Calculated properties

ωB97M-V/C-PCM//B3LYP-D4 predicts that the scission of the Si-N bond of SiF₃-N(SiH₃)₂ (a Si3N4 model cluster) by HF₂⁻ in aqueous solution (microsolvated by 4 extra waters, 1 mol/L etchant, associative route) (remark: this method missed its lab check) has a G_rel of the 3rd intermediate (adduct, T = 25 °C, zero at isolated reactants) of -62.6 kJ mol⁻¹, a Gibbs free energy of the fourth transition state (Si-N bond cleavage) relative to the separated reactants at 25 °C of -53.1 kJ mol⁻¹ and a relative Gibbs energy of the post-reaction complex (25 °C, separated reactants as zero) of -77.6 kJ mol⁻¹. r2SCAN+rVV10//rev-vdW-DF2 predicts that the reaction Ni(acac)2(g) + 13/11 SiH4(g) → Ni(s) + 13/11 SiH3OC(CH3)(CHC(CH3)(O))(g) + 4/11 CH3C(CH2)OH(g) + 13/11 C2H4(g) + 7/11 CO2(g) (acac: acetylacetonate) (remark: this method missed its lab check, putting depositions too far uphill) has a reaction energy without zero-point or thermal corrections of 0.41 eV, a reaction free energy at 200 °C with each gas at 1 bar of -0.64 eV, a reaction free energy at 300 °C with each gas at 1 bar of -0.85 eV and a reaction free energy at 400 °C with each gas at 1 bar of -1.07 eV. PBEsol on HSE06 geometries gives the Si–vacancy complex (Si_Zr–V_O) in monoclinic ZrO₂ (P2₁/c, no. 14) (charge +1, spin 1/2, on the O site with 3 Zr at a mean 2.09 Å, about C1 symmetry, nucleus: Zr with 6 O at 2.04 to 2.35 Å, 3.82 Å from the atom with the most spin) (remark: this charge is never the stable one) a N↑ − N↓ in the atom's Voronoi cell of 0.307 electrons. LAK on r2SCAN geometries gives an O atom (bonded to 2 In and 2 Zn; 3.92 Å from the defect) at interstitial H (charge +1; as a hydroxyl; nearest metals Zn at 2.2 Å, Zn at 2.5 Å, In at 2.6 Å, In at 2.6 Å and In at 2.8 Å) in amorphous indium zinc oxide with an atomic In:Zn ratio of 1:2 (remark: such values missed their lab check; a learned potential made the glass) a ¹⁷O quadrupolar coupling constant C_Q of 1.92 MHz. HSE06 hybrid DFT predicts that the Al–vacancy complex (Al_La–V_O) in hexagonal La₂O₃ (P-3m1, no. 164) (charge -1, spin 1/2, on the O site with 4 La at a mean 2.39 Å, about Cs symmetry, nucleus: La with 7 O at 2.36 to 2.77 Å, 4.01 Å from the atom with the most spin, mean of 2 alike) has a N↑ − N↓ in the atom's Voronoi cell of 0.003 electrons, a d-orbital spin population in the atom's PAW sphere of 0.001 electrons and an atomic f spin population ρ_f (PAW sphere) of 0.001 electrons. HSE06 on r2SCAN geometries gives an O atom (bonded to 3 Ga; 3.52 Å from the defect) at an O vacancy holding one H (charge +1; as H on metal; the missing O was bonded to 1 In and 3 Ga; nearest metals Ga at 1.9 Å, Ga at 1.9 Å, Ga at 2.2 Å, In at 2.3 Å and Ga at 3.4 Å) in amorphous indium gallium oxide with an atomic In:Ga ratio of 1:2 (remark: such values missed their lab check; a learned potential made the glass; the sign means little, as η is near 1) a ¹⁷O quadrupolar coupling constant C_Q of -3.51 MHz. harmonic transition-state theory on RPBE//rev-vdW-DF2 predicts that the loss of one H atom from adsorbed CH₃OH to the Mo(321) surface, leaving CH₃O* and H*, at a N(CH₃)₂ precoverage of 3.6 per nm² (in-plane cell area 1.11 nm²) has a log10 of the backward rate constant in site⁻¹ s⁻¹ at 300 °C and unit coverages of -3.5. r2SCAN meta-GGA predicts that an O atom (bonded to 3 In; to 2 In and 1 Ga without the defect; 3.82 Å from the defect) at interstitial H (charge +1; as a hydroxyl; nearest metals In at 2.5 Å, In at 2.6 Å, In at 2.6 Å, In at 2.8 Å and In at 3.1 Å) in amorphous In-Ga-Zn oxide (In:Ga:Zn = 10:1:1) (remark: such values missed their lab check; a learned potential made the glass; includes a lasting rearrangement of the glass) has a ¹⁷O quadrupolar coupling constant C_Q of -5.18 MHz and a η_Q of 0.89.